Calculated properties

According to RPBE//rev-vdW-DF2, the dissociation of adsorbed Rh(CH2CHCH2)(CO)2 into adsorbed Rh(CH2CHCH)(CO)2 and H on Al/Rh-terminated RhAl(110) with 15.8 preadsorbed Al atoms per nm² (A = 1.01 nm²) (remark: the surface itself rearranges; it binds differently on the clean surface) has a ΔΔE_TS (covered − clean, each vs. gas phase) of 1.59 eV.

According to DFT (r2SCAN), a single Si vacancy in the near-interface region of Al2O3 on (001)-oriented Si (at a depth of 8.6 Å in the Si from interface 1, between its upper (001) surface and Al2O3, site bound to 4 Si) (remark: one site in one model; one charge is only metastable; a nearby site is lower; a lower state of another sort isn't counted; the same calculation in HSE06 missed its lab check) has a Fermi energy relative to the Si VBM at which charge states +2 and +1 are equally stable of -0.43 eV.

According to r²SCAN-D4/SMD//B3LYP-D4, the aqueous cleavage of the Sn-O bond of Sn(OH)F2-OSn(OH)3 (a cluster model of SnO2) by H2O2 (keeping its O-O bond) (3 further explicit waters, etchant at 1 mol/L, a path on which the metal first binds the new group) (remark: this method missed its lab check; the change with temperature is unreliable; rough, as its top isn't a saddle; the metal has fewer neighbors than in many solids, so may react far more easily than its film; the metal may hold too few waters; ωB97M-V's barriers on metals are below measured ones; forms with a further bridge, which can be much lower, were left out) has a common logarithm of the transition-state theory (TST) rate per bond per second in 1 molar etchant at 80 °C of 3.6.

According to rev-vdW-DF2, an antiparallel bilayer of MgCl2 on PtS2 sliding from AbC AcB to AbC BaC stacking (sites lettered from the bottom, anions in capitals, strained to a common lattice) (remark: not checked against measurements) has a unit-cell parameter of 3.574 Å, a change in the electrostatic potential discontinuity, top-side minus bottom-side vacuum of -55.8 mV, a switchable 2D polarization (half the absolute change in out-of-plane dipole moment per unit area) of 0.247 pC/m and a maximum lateral shear stress between the layers, starting from AbC AcB stacking of 286 MPa.

According to harmonic transition-state theory on rev-vdW-DF2, the reaction SiHCl3* → SiHCl2* + Cl* on Si-terminated TaSi2(10-12) precovered with 7.9 Cl per nm² (A = 1.53 nm²) (remark: this method missed its lab check on clean surfaces' barriers; the surface itself rearranges; the layer rearranges into a lower form than its reference; the layer has a lower arrangement that the search missed; counts from the reactant's rearranged layer; the top may be too high, as its layer is in a higher form than the reactant's; may include a further rebuilding of the surface; may be too fast, as any rise to the separated fragments isn't counted) has a log10 of the rate constant of the forward reaction in s⁻¹ at 200 °C of -7.1, a log10 of the rate constant of the forward reaction in s⁻¹ at 300 °C of -3.9 and a log10 of the rate constant of the forward reaction in s⁻¹ at 400 °C of -1.6.

According to r²SCAN+rVV10, a C atom (in C6H4N3; bonded to N and 2 C; one of 2 alike) of reacted benzotriazole (split into C6H4N3 (on Hf) and H (on O)) on bare monoclinic HfO2(-111) (coverage 0.76 per nm²) (remark: other products may be lower) has a bond distance R(C–N) of 1.36 Å, a d_min(C–C) of 1.40 Å, a maximum bond distance r_max(C–C) of 1.41 Å and a z − z(top heavy atom of the adsorbate-free surface) of 2.6 Å.

At the r²SCAN+rVV10//rev-vdW-DF2 level, the reaction Rh(acac)(cod)* → Rh(cyclo[CH2CH2CHCHCH2CHCHCH])(acac)* + H* on Rh(211) precovered with 7.3 CO per nm² (1.78 nm² cell, acac: acetylacetonate, cod: 1,5-cyclooctadiene) (remark: the same calculation in rev-vdW-DF2 missed its lab check on clean surfaces' barriers; the slab's lower magnetic state isn't used) shows a barrier height from the adsorbed reactant to the transition state of 1.28 eV.

According to LAK on r²SCAN geometries, an O atom (bonded to 2 In and 2 Ga at 1.90 to 2.30 Å) in amorphous In-Ga-Zn oxide (In:Ga:Zn = 2:3:1) (defect-free, quenched sample 6) (remark: such values missed their lab check; a learned potential made the glass) has a ¹⁷O quadrupole coupling C_Q (eQV_zz/h) of 2.82 MHz.

According to a mean-field microkinetic model on rev-vdW-DF2 (worse than guessing on published processes), thermal NiCp2/(CH3)2NNH2 ALD of Ni on Ni(111) (doses: 10 Pa for 2 s then 100 Pa for 10 s, with 5 s purges) (remark: this model missed its lab check; the model has no sink for the precursor's carbon, so any that stays limits growth; no growth of Ni, with solid C favoured; that may be false, as this functional puts deposition too far uphill) has a net GPC (Ni, 100 °C) of 0.00 atoms/nm², a net GPC (Ni, 200 °C) of 0.00 atoms/nm², a net GPC (Ni, 300 °C) of 0.00 atoms/nm² and a net GPC (Ni, 400 °C) of 0.00 atoms/nm².

At the PBEsol on rescaled r²SCAN geometries level, F in an interstitial position in NV (#187) (F absorbed from F2 gas into its preferred site, coordinated to 3 V and 6 N) (remark: not checked against measurements) shows a solution energy E_sol excluding zero-point energy of 2.39 eV and an energy of solution corrected for zero-point vibrations using r2SCAN frequencies of 2.48 eV.

At the DFT (r2SCAN) level, a Zn atom (neighbours O at 1.87, 1.87 and 1.93 Å; nearest metal In at 3.04 Å; 2.4 Å from the defect) at an O vacancy (charge +2; the missing O was bonded to 2 In and 2 Zn; nearest metals Zn at 2.4 Å, In at 2.5 Å, Zn at 2.7 Å, In at 2.8 Å and Zn at 2.9 Å) in indium zinc oxide (amorphous, 1 In per 1 Zn) (remark: not checked against measurements; a learned potential made the glass; without the cell's charged background, about 0.2 eV higher per unit of positive charge; with the core hole its sign may differ) shows an initial-state contribution to the Zn 1s binding energy shift from the average over Zn atoms in the defect-free film of 1.05 eV and a change in the atom's initial-state Zn 1s binding energy on introducing the defect of 1.05 eV.

According to r²SCAN+rVV10, Ce-doped polar orthorhombic Hf0.5Zr0.5O2 (Pca2₁) with Ce on 12.5% of cation sites ((111) film, equibiaxial strain +2%, one SQS realization (Hf14Zr14Ce4O64), lowest unconstrained path found for polarization switching in 32 f.u.) has a saddle-point volume per cation site of 34.97 Å³ and a theoretical energy band gap (at the transition state) of 2.36 eV.

According to rev-vdW-DF2//r²SCAN+rVV10, the reaction O-H* + TiCp2Me2 → O-Ti(C5H5)2Me* + CH4 (first ligand exchange) on anatase TiO2(001) with a terminal hydroxyl coverage of 4.7 OH/nm² (surface supercell of 1.28 nm²) (remark: r2SCAN+rVV10 missed its lab check on barriers) has a ΔE‡ (from the adsorbed state) of 0.17 eV, a saddle-point energy relative to the separated reactants of -0.47 eV, a reverse reaction barrier relative to the adsorbed product state of 1.95 eV and a ΔE‡_overall, largest rise from any state to a subsequent one, desorption step included of 0.18 eV.

According to DFT (PBEsol), Pd in an interstitial position in diamond cubic Si (charge state q = 0) (remark: rough, as an atom is too loosely held to be harmonic) has a Pd–Si stretching force constant for the 4 nearest Si neighbors of 4.2 eV/Å² and a bond-stretching force constant k between Pd and its 5th through 10th closest Si atoms of 0.9 eV/Å².

According to DFT (r2SCAN), Al on the As site in B3 AlAs (total spin moment of 1 μB in the -1 charge state and 0 μB in the -2 charge state) (remark: such barriers missed their lab check, and real ones can be far lower) has a ΔE_b for electron capture, q = -1 (classical, from potential energy curves along the configuration coordinate) of 0.03 eV, a ΔE_b for e⁻ capture (Marcus), initial charge state -1 of 0.02 eV and a Marcus barrier height for hole trapping at the defect with charge -2 of 1.56 eV.

At the HSE06 (relaxed in HSE06) level, an interstitial O2 molecule in amorphous Ga-Zn oxide (Ga:Zn = 1:2) (at a site beside a void where it rests at charge 0 as a triplet O2 molecule, with O bonded to Zn at 2.46 Å, and O bonded to Zn at 2.36 Å, Fermi level at the conduction band minimum, against O2 gas) (remark: a learned potential made the glass; not checked against measurements, and a related check on crystals missed; without dispersion; one site in one model) shows a formation energy of the defect in the 0 charge state of 0.76 eV, a formation energy of the defect in the -1 charge state of -0.43 eV and a formation energy of the defect in the -2 charge state of -1.10 eV.

At the r²SCAN ΔSCF on r²SCAN+rVV10 geometries level, an O atom (bonded to C and Si, and to Mo of the surface; one of 2 alike) of intact adsorbed Si(OEt)4 on Mo(110) surface with a 1/2 ML (2×1) oxygen overlayer in threefold sites (surface coverage 0.89 nm⁻²) (remark: its lab check passed, but had no case like this; at best metastable, as a reacted form is lower) shows an O 1s BE (vs. E_F, one-point calibration to experiment) of 532.77 eV.

According to PBEsol ΔSCF on r²SCAN+rVV10 geometries, a surface O atom (bonded to Ga, and to C of the adsorbate; 0.4 Å above the adsorbate-free surface's top heavy atom) beside intact adsorbed hexafluoroacetylacetone (enol) on beta-Ga2O3 (010) (clean surface) (surface coverage 0.73 nm⁻²) (remark: its lab check passed, but had no case like this; the surface is metastable, as it has a lower form; at best metastable, as a reacted form is lower; a bond of the surface opens) has an E_B(O 1s) (adsorbate-free surface E_vac = 0, calibrated to one experimental line) of 537.60 eV and a ΔBE(O 1s) vs. the substrate peak of 1.18 eV.

At the DLPNO-CCSD(T)/CBS//B3LYP-D4 plus ωB97M-V/SMD solvation level, the aqueous reaction HF + Ga(OH)2(NHGaCl2(H2O))(H2O) → Ga(OH)2(NH2)(H2O) + GaFCl2(H2O) (undissociated molecules at 1 mol/L in pure water, no explicit solvent) (remark: checked against only a few measurements; the continuum hydrates HF too weakly) shows a reaction free energy at 25 °C of -33.9 kJ/mol.

According to optB88-vdW//rev-vdW-DF2, the reaction Ni(Cp)* → Ni(cyclo[CCHCHCHCH])* + H* on Al-terminated Ni2Al3(10-11) (remark: the same calculation in rev-vdW-DF2 missed its lab check) has a barrier height from the adsorbed reactant to the transition state of 1.60 eV.

At the HISS level, the V_O+H complex in a-InSiO with In:Si = 14:1 (averaged across sites, E_F at the CBM, relative to half the O2 and half the H2 energies) (remark: a learned potential made the glass; not checked against measurements; some of its traps are shallow in r2SCAN, and may ionise in a larger cell; at some sites another trap is over 1 eV lower) shows a formation energy of the defect in the -1 charge state of 4.89 eV.

At the r²SCAN-D4//ωB97X-D3(BJ) level, the gas-phase reaction Al(CH3CH(CH3)O)(CH3)2 + Si(OH)3(Si(OH)3) → Al(CH3CH(CH3)O)(Si(OH)3)(CH3) + Si(OH)3(CH3) (second reactant: a molecular model of an oxygen vacancy, which is an Si-Si bond; surface modeled: silica) (remark: not checked against measurements; another of the model's groups binds in the highest saddle, which may lie too low; a lower saddle may exist) shows a TS enthalpy at 298 K relative to separated reactants (singlet pathway, step 2 of 2) of -33.1 kJ/mol.

According to RPBE on rescaled r²SCAN geometries, a free-standing (100) slab, 0.66 nm thick, of CoSi (#198) (12 atomic layers, both surfaces ending in Co/Si, truncated 0.87 Å above the next Co/Si layer, ordered top-side Cl adsorbate layer, 5.2 × 10¹⁴ atoms/cm²) (remark: this method missed its lab check on elements' work functions) has a (Φ_top + Φ_bottom)/2 of 4.78 eV.

At the DFT (r2SCAN) level, a substitutional Be impurity at the In site next to a substitutional O impurity at the P site in zinc-blende InP (charge 0, C3v symmetry, local vibrational mode: the 5th highest of 8, mostly of atoms other than the defect's Be and O, 2-fold degenerate, in a phonon gap) shows a mode KE fraction on one P at 2.17 Å from defect Be (max. of 3 values) of 0.18, a 2nd largest fractional contribution to the mode kinetic energy among the 3 P neighbours 2.17 Å away from the Be of the defect of 0.17, a fraction of the mode's kinetic energy on a P atom 2.17 Å from the defect's Be atom (3rd largest fraction among 3 such atoms) of 0.16, a normalised kinetic energy distribution (KED) weight of the P atom contributing more to the mode out of 2 nearby of 0.04 and a fractional contribution of a nearby phosphorus atom to the kinetic energy of the mode (lesser of 2 such contributions) of 0.04.

At the rev-vdW-DF2 level, SiCl3CH3 adsorbed on Mo/Si-terminated tetragonal MoSi2(110) shows a shortest Si-Si bond length at the adsorbate/surface interface of 2.42 Å, a nearest surface Mo distance from adsorbate Cl of 2.56 Å, a carbon–hydrogen bond length in the adsorbate of 1.10 Å, a carbon–silicon bond length in the adsorbate of 1.88 Å and a longest silicon-chlorine bond length in the adsorbate of 2.38 Å.

At the r²SCAN with HSE06 band edges + a polaron self-interaction correction level, a substitutional K impurity at the Zn site in MgSe8Zn7 (#216) (atomically ordered alloy, substitution at the 4b Wyckoff site, 4 neighbouring Se atoms, average site–Se distance 2.47 Å) (remark: may be too deep; the host's gap may be too narrow; this method missed its lab check) shows a (0/1−) CTL above the VBM of 0.78 eV and a (0/1−) CTL below the CBM of 1.72 eV.

At the PBEsol at r²SCAN's lattice level, a substitutional Ge impurity at the Ga site next to a substitutional Mg impurity at the Ga site in wurtzite GaN (#186) (charge 0, C1 symmetry, local vibrational mode: the highest of 4, mostly of atoms other than the defect's Mg) (remark: may lie within the host's longitudinal optical band) shows a harmonic frequency ω of 733 cm^-1.

According to r²SCAN with semicore states, a Ga atom (bonded to 4 O at 1.81 to 1.92 Å) in gallium zinc oxide (amorphous, 5 Ga per 1 Zn) (no defects, quench #8) (remark: such values missed their lab check; a learned potential made the glass) has a NQCC C_Q for Ga-71 of 17.0 MHz.

At the r²SCAN-D4//ωB97X-D3(BJ) level, the gas-phase reaction SiH2(CH3)(N(CH3)2) + SiH4 → SiH3N(CH3)2 + SiH3CH3 (remark: not checked against measurements) shows an enthalpy change of the reaction at 298 K of 6.2 kJ/mol.

According to rev-vdW-DF2, Al(CH3CH(CH2)CH3)3 adsorbed on Al/Sc-terminated Al3Sc(111) precovered with 2.5 (Cp) per nm² (2.03 nm² cell) has a net QTAIM charge on the adsorbate of -0.11 e, an adsorption-induced work function shift Δφ of -0.08 eV and a highest unscaled harmonic adsorbate frequency ω_max of 3000 cm^-1.

At the RPBE//rev-vdW-DF2 level, Co(CO)3(NO)* → Co(CO)2(NO)* + CO* on Co-precovered, Si-terminated CoSi2(111) (5.4 Co/nm²) (A = 1.12 nm²) (remark: no saddle was found on the path) shows a peak energy of the proposed reaction pathway with respect to the gaseous reactant of -1.23 eV.

At the DFT (PBEsol) level, Pd in an interstitial position in C-type O3Y2 (most stable configuration on the diffusion path) (remark: the supercell may bias an open shell's anisotropy; not checked against measurements) shows a lowest principal elastic dipole moment at charge +2 and E_F = E_v (positive sign: defect expands the lattice) of 8.6 eV, an intermediate principal value of the elastic dipole tensor (positive = expansive) for charge state +2, Fermi level at the VBM of 8.6 eV and a P_max(q = +2, E_F = E_VBM), largest eigenvalue of the elastic dipole tensor (positive = expansion) of 10.7 eV.